Calculated properties

Calculations on a sheet of AgSeO3 in P21/m (1 layer) with HSE06+D3(BJ) yield a work function Φ of 6.15 eV.